Calculated properties

We ran r²SCAN on a threefold-coordinated Si atom with one dangling bond and three C neighbours, near the interface between SiO₂ and the polar (0001) and (000-1) faces of 4H-SiC (model no. 3) (0.6 Å into the 4H-SiC from interface 1, the Si face, (0001), of 4H-SiC against SiO2, total charge 0, reaction: Si• + HCl → Si-Cl + H) (remark: one path at one site in one model; the released atom ends up bonded, not free; only H's modes are counted, with one too many at the saddle; not checked against measurements) and found that its ZPE correction to the forward barrier (H) is 0.004 eV, its ZPE(TS) − ZPE(initial state), D isotope is 0.003 eV, its ΔZPE of the reverse barrier with hydrogen is -0.067 eV, its change in reverse barrier height due to zero-point energy, D case is -0.047 eV, its zero-point energy correction to the reaction energy, with hydrogen is 0.071 eV and its ΔE_ZPE (reaction, D) is 0.050 eV.
We ran harmonic transition-state theory on r²SCAN+rVV10//rev-vdW-DF2 on the reaction Ni(dmap)2* + O* → Ni(CH3N(CH3)CH2C(CH3)O)(dmap)* + OH* on Ni(111) (dmap: 1-dimethylamino-2-propoxide) (remark: the same calculation in rev-vdW-DF2 missed its lab check on barriers) and found that its log10 of the site-normalized backward rate constant in s⁻¹ at unit coverages, 300 °C is 1.0.
When the band of the O-H stretch of OH bonded to Si and Sn (one mode per cell) at the reacting site before the step Sn-O-H* + HfCl4 → Sn-O-HfCl3* + HCl (earlier: SnCl4 binds at O-H and loses Cl as HCl, then H2O replaces the grafted group's Cl with OH, releasing HCl (three times)) on OH-terminated α-cristobalite SiO₂(101) with 4.9 single Si-OH groups per nm² (1.6 nm² surface cell) is calculated with r²SCAN+rVV10 (remark: not checked against measurements), the surface-normal component of the infrared intensity per cell is 11 km/mol.
We ran B3LYP-D4/C-PCM on the second transition state in the aqueous cleavage of the Zr-O bond of Zr(OSiH3)2(OH)-OSiH3 (a cluster model of a silicate of Zr) by HF with H3O⁺ (3 further explicit waters, etchant at 1 mol/L, its parts already together, a path on which the metal first binds the new group; at this point: 2 H transfers) and found that its distance between the central Zr and the leaving O is 2.008 Å and its abs(ν_imag) is 35 cm-1.
We ran r²SCAN+rVV10 on the reaction AsH3(g) + Cl* → AsH2* + HCl(g) (exchange with a surface group; the molecule's H atom bonds to the surface group's Cl atom, and the rest of the molecule stays on the surface) at a surface Ga atom at the trench's edge on otherwise bare β2(2×4)-reconstructed GaAs(001) surface (As-H at a neighbouring site, 2.55 nm² periodic surface cell) (remark: not checked against measurements) and found that its E_ads before reaction (negative = bound) is -0.75 eV, its energy change on going from the separated reactants to the separated products is 0.47 eV, its E(adsorbed products) − E(separated reactants), before desorption is 0.07 eV and its energy of desorption of the gaseous product is 0.40 eV.
When the (Mg_Si–B_Si) defect complex in β-silicon nitride (charge -2, spin 1/2, about Cs symmetry, nucleus: Si with 4 N at 1.72 to 1.74 Å, 1.74 Å from the atom with the most spin) is calculated with DD-PBE0 on HSE06 geometries (remark: the isotropic part lacks core polarization), the isotropic hyperfine constant a(²⁹Si) is 31.8 MHz and the b(²⁹Si) (A∥ = a + 2b) is -0.90 MHz.
When the transition state for conversion of ZrCl₂I₂ and HI into ZrClI₃ and HCl by homogeneous vapor-phase protonolysis (reaction path with spin multiplicity 1) is calculated with ωB97X-D3(BJ), the imaginary-mode wavenumber (magnitude) is 475 cm-1 and the sum of Hirshfeld charges on the atoms of the first reactant is -0.05 e.
When Co diffusion along the Σ7 (21-30)[0001] symmetric tilt grain boundary in hcp Ru is calculated with RPBE (remark: the same calculation in r2SCAN missed its lab check), the activation energy Q for diffusion parallel to [4-510], incl. any defect formation is 3.44 eV.